DFT results

a Σ = 13 (320) boundary in molybdenum was studied in DFT (r2SCAN), where its γ$_{GB}$ equals 1.956 J/m², its volume expansion per unit boundary area equals 0.224 Å and its RA product equals 0.661 fΩ m².